First-principles data

[PBE] Heusler AlCu₂Zr (space group Fm-3m, #225), (110) face, 8.7 Å film: E_vac − E_F = 4.31 eV
[PBEsol] PdCo (space group R-3m, #166), (10-10) face, 3.8 Å film: E_vac − E_F = 4.81 eV
[PBE] rock-salt ScS (space group Fm-3m), (110) surface, 10.9 Å film: E_vac − E_F = 3.02 eV
[PBEsol] SnBiSbSe4, Cd substituting for Bi in a sheet, 1 in 4 (remark: doubtful): E_vac − E_F = 5.59 eV
[r²SCAN+rVV10] GaPd₂ (space group Pnma, #62), (001) face, 7.8 Å film: E_vac − E_F = 4.57 eV
[PBE] InGaBi2 (space group P42/nmc), (001) surface, 4.9 Å film: E_vac − E_F = 4.59 eV
[r2SCAN] ordered TaAs₀.₅P₀.₅ (space group Imm2, #44), (100) face, 5.0 Å film: E_vac − E_F = 4.77 eV
[PBEsol] ordered HfSe₀.₂₅S₀.₇₅Te, atomically thin sheet: E_vac − E_F = 4.73 eV
[PBE] SrSi2 (space group P-3m1), (11-20) surface, 7.9 Å film: E_vac − E_F = 3.48 eV
[PBE+D3(BJ)] VCl3 (space group R-3), sheet, 1 layer: E_vac − E_F = 5.86 eV
[PBE] TiGeSb, film with its surfaces parallel to the (100) planes, about 7 Å thick, with Sn for the outermost Sb: E_vac − E_F = 4.12 eV
[PBE] TiNbO₄ (space group Cmmm, #65), (100) face, 10.0 Å film: E_vac − E_F = 4.73 eV
[PBE+rVV10L] ordered Sn₀.₅Si₀.₅, film with its surfaces parallel to the (100) planes, about 11 Å thick, with Ge for the outermost Si: E_vac − E_F = 4.27 eV
[PBEsol] TlNi₂S₂, film with its surfaces parallel to the (101) planes, about 7 Å thick: E_vac − E_F = 4.85 eV
[PBE] alpha-lanthanum metal, (0001) face, 9.1 Å film: E_vac − E_F = 3.08 eV; vs observed: La (P63/mmc): work function = 3.3 eV (thermal work function)
[LDA] AuCoFe₂ (space group Pmmm, #47), (110) face, 4.3 Å film: E_vac − E_F = 5.16 eV